DFT results

According to r²SCAN+rVV10, a-Sn18.5Zn15.8In5.1O60.6 (remark: a learned potential made the glass) has an average BEC of In of 3.31 e, an average BEC of O of -2.07 e, an average BEC of Sn of 4.00 e and an average BEC of Zn of 2.17 e. At the r²SCAN+rVV10 level, a-Zn–Al–In–O (29.4 at.% Zn, 14.2 at.% Al, 2.3 at.% In and 54.1 at.% O) (remark: a learned potential made the glass) shows an average BEC of Al of 2.67 e, an average BEC of In of 3.12 e, an average BEC of O of -1.94 e and an average BEC of Zn of 2.05 e. According to r²SCAN+rVV10, an amorphous solid of 80.0% TeO2, 20.0% WO3 by moles (remark: a learned potential made the glass) has an average BEC of O of -2.21 e, an average BEC of Te of 4.62 e and an average BEC of W of 5.81 e. At the r²SCAN+rVV10 level, a-Sn–Ga–Hf–O (17.9 at.% Sn, 10.5 at.% Ga, 6.7 at.% Hf and 64.9 at.% O) (remark: a learned potential made the glass) shows an average BEC of Ga of 3.11 e, an average BEC of Hf of 4.86 e, an average BEC of O of -2.14 e and an average BEC of Sn of 4.11 e. At the r²SCAN+rVV10 level, a-Hf–Al–O (20.5 at.% Hf, 15.4 at.% Al and 64.1 at.% O) (remark: a learned potential made the glass) shows an average BEC of Al of 3.00 e, an average BEC of Hf of 4.79 e and an average BEC of O of -2.26 e. At the r²SCAN+rVV10 level, a-Si–Al–O (27.3 at.% Si, 7.3 at.% Al and 65.5 at.% O) (remark: a learned potential made the glass) shows an average BEC of Al of 2.64 e, an average BEC of O of -1.62 e and an average BEC of Si of 3.20 e. According to r²SCAN+rVV10, a-Si–Mg–Ti–O (21.5 at.% Si, 14.9 at.% Mg, 1.9 at.% Ti and 61.7 at.% O) (remark: a learned potential made the glass) has an average BEC of Mg of 2.05 e, an average BEC of O of -1.72 e, an average BEC of Si of 3.16 e and an average BEC of Ti of 3.99 e. At the r²SCAN+rVV10 level, a-GeSbTeSe (atomic ratio Ge:Sb:Te:Se = 31:7:32:30) (remark: a learned potential made the glass) shows an average BEC of Ge of 2.25 e, an average BEC of Sb of 2.63 e, an average BEC of Se of -1.81 e and an average BEC of Te of -1.08 e. According to r²SCAN+rVV10, a-Zn–Si–Ge–O (23.5 at.% Zn, 12.3 at.% Si, 5.3 at.% Ge and 58.8 at.% O) (remark: a learned potential made the glass) has an average BEC of Ge of 3.26 e, an average BEC of O of -1.80 e, an average BEC of Si of 3.20 e and an average BEC of Zn of 2.09 e. According to r²SCAN+rVV10, amorphous Hf51Zr29Lu12Si8 oxynitride with 29% N (remark: a learned potential made the glass) has an average BEC of Hf of 4.84 e, an average BEC of Lu of 3.81 e, an average BEC of N of -3.15 e, an average BEC of O of -2.58 e, an average BEC of Si of 3.46 e and an average BEC of Zr of 4.90 e. According to r²SCAN+rVV10, amorphous Hf35Ti35Zr30 oxide (remark: a learned potential made the glass) has an average BEC of Hf of 5.17 e, an average BEC of O of -2.54 e, an average BEC of Ti of 4.83 e and an average BEC of Zr of 5.26 e. According to r²SCAN+rVV10, a-Pb–Te–O (19 at.% Pb, 20.6 at.% Te and 60.3 at.% O) (remark: a learned potential made the glass) has an average BEC of O of -2.22 e, an average BEC of Pb of 3.09 e and an average BEC of Te of 3.65 e.